First-principles data

Pd6Cu3Ag2 intermetallic [R-3m] by r2SCAN → bare Drude plasma energy 6.10 eV, lowest principal unscreened plasma frequency 5.00 eV, plasmonic quality factor −ε1/ε2 at 633 nm 0.60, solar energy absorption of an opaque layer 31 %, daylight transmittance of a 10 nm film 28 %, spectral width of the hyperbolic regime 0.00 eV
Cu2Au5Zn5 intermetallic [C2/m] by r2SCAN → bare Drude plasma energy 7.64 eV, lowest principal unscreened plasma frequency 7.30 eV, plasmonic quality factor −ε1/ε2 at 633 nm 1.7, solar energy absorption of an opaque layer 21 %, daylight transmittance of a 10 nm film 36 %, spectral width of the hyperbolic regime 0.00 eV
Y3Rh2IrIn3 intermetallic [P-62m] by r2SCAN → bare Drude plasma energy 3.31 eV, lowest principal unscreened plasma frequency 2.79 eV, first (lowest) plasmon energy 13.30 eV, solar energy absorption of an opaque layer 41 %, daylight transmittance of a 10 nm film 28 %, spectral width of the hyperbolic regime 0.00 eV
Cu4InAl [F-43m] by r2SCAN → bare Drude plasma energy 6.28 eV, first (lowest) plasmon energy 13.92 eV, plasmonic quality factor −ε1/ε2 at 633 nm 0.74, solar energy absorption of an opaque layer 30 %, daylight transmittance of a 10 nm film 16 %, ⟨ε2^inter⟩ (800–2500 nm) 31
Zn2InGa4 [Immm] by r2SCAN → bare Drude plasma energy 8.87 eV, lowest principal unscreened plasma frequency 8.63 eV, first (lowest) plasmon energy 13.03 eV, plasmonic quality factor −ε1/ε2 at 633 nm 1.6, solar energy absorption of an opaque layer 14 %, daylight transmittance of a 10 nm film 9 %
HfCoRhCu intermetallic [Pmmm] by r2SCAN → bare Drude plasma energy 3.80 eV, lowest principal unscreened plasma frequency 2.90 eV, first (lowest) plasmon energy 15.64 eV, solar energy absorption of an opaque layer 44 %, daylight transmittance of a 10 nm film 11 %, spectral width of the hyperbolic regime 0.00 eV
SrAlF6 (strontium aluminum fluoride) [Fm-3m] by r2SCAN → bare Drude plasma energy 0.90 eV, first (lowest) plasmon energy 1.15 eV, interband transition threshold 0.40 eV, transparency window width above the plasmon energy 1.55 eV, solar energy absorption of an opaque layer 85 %, daylight transmittance of a 10 nm film 99 %
CaScAg6 intermetallic [C2/m] by r2SCAN → bare Drude plasma energy 4.63 eV, lowest principal unscreened plasma frequency 4.05 eV, first (lowest) plasmon energy 9.49 eV, plasmonic quality factor −ε1/ε2 at 633 nm 0.49, solar energy absorption of an opaque layer 35 %, daylight transmittance of a 10 nm film 35 %